Computed values

According to HSE06 hybrid DFT, PtAg5 (P4/mmm) has a calculated VBM–CBM gap of 0.00 eV.
According to HSE06 hybrid DFT, AsNaRb2 (P6_3/mmc) has a calculated VBM–CBM gap of 0.62 eV.
At the PBEsol+DMFT level, Fe2Na2OSe2 (I4/mmm) shows a calculated VBM–CBM gap of 0.74 eV.
At the DFT (PBEsol) level, Ti2VGe2 (P4/mbm) shows a calculated VBM–CBM gap of 0.00 eV.
According to HSE06 hybrid DFT, the (110) surface of YSc2Cu (Cmcm) (12.7 Å film) has a calculated VBM–CBM gap of 0.00 eV.
At the DFT-LDA level, the (100) surface plane of AgPRuSr (P4/nmm) (6.0 Å slab) shows a calculated VBM–CBM gap of 0.00 eV.
At the HSEsol level, Ni3Ti-type Pt3Ti shows a calculated VBM–CBM gap of 0.00 eV.
At the rev-vdW-DF2 level, the (010) surface plane of AsGaInN (Cm) (9.2 Å slab) (remark: doubtful: the gap is so narrow that the bands may be crossed or inverted) shows a calculated VBM–CBM gap of 0.05 eV.
According to HSE06 hybrid DFT, the (11-20) surface plane of Ag2Al5Ni (R3m) (4.3 Å slab) has a calculated VBM–CBM gap of 0.00 eV.
According to HSE06 hybrid DFT, a (110) slab of B2Ru (roughly 7 angstroms thick) has a calculated VBM–CBM gap of 0.00 eV.
At the r2SCAN meta-GGA level, the (110) surface plane of Co2Ti3 (P4/mmm) (4.2 Å slab) (remark: doubtful) shows a calculated VBM–CBM gap of 0.00 eV.
According to DFT-LDA, BiS18Sb3Si6 (P3) has a calculated VBM–CBM gap of 1.81 eV.
At the HSE03 level, Pd2SbZr (P6_3/mmc) shows a calculated VBM–CBM gap of 0.00 eV.
At the r2SCAN meta-GGA level, HgMg2Se5Zn2 (R3m) shows a calculated VBM–CBM gap of 1.03 eV.
At the HSE06 hybrid DFT level, the (010) surface plane of Co5Ga6Ni (Cmmm) (18.1 Å slab) shows a calculated VBM–CBM gap of 0.00 eV.
According to r2SCAN meta-GGA, Co2Pt (I4_1/amd) has a calculated VBM–CBM gap of 0.00 eV.
At the BEEF-vdW level, the (001) surface plane of C3Cr2Ta2 (C2/m) (9.7 Å slab) shows a calculated VBM–CBM gap of 0.00 eV.
At the DFT-LDA level, the (010) surface plane of HgS2Te3Zn4 (Cm) (6.2 Å slab) shows a calculated VBM–CBM gap of 1.85 eV.
At the HSE06 hybrid DFT level, beta-Sn shows a calculated VBM–CBM gap of 0.00 eV. In experiments on Sn (I41/amd), the band gap is 0 eV (a metal, no gap).
According to r2SCAN+rVV10, the (110) surface plane of Ni3Se4Te2 (C2/m) (10.8 Å slab) has a calculated VBM–CBM gap of 0.00 eV.
At the r2SCAN meta-GGA level, Al4CdP4S (Cm) shows a calculated VBM–CBM gap of 2.08 eV.
According to HSE06 hybrid DFT, the (110) surface plane of Ba2CaFeO6 (Fm-3m) (11.5 Å slab) (remark: doubtful) has a calculated VBM–CBM gap of 0.35 eV.
At the r2SCAN meta-GGA level, the (001) surface plane of AuMgSr (Pnma) (13.4 Å slab) shows a calculated VBM–CBM gap of 0.00 eV.
According to rVV10, Sb6S4Te5 (Cm) has a calculated VBM–CBM gap of 0.24 eV.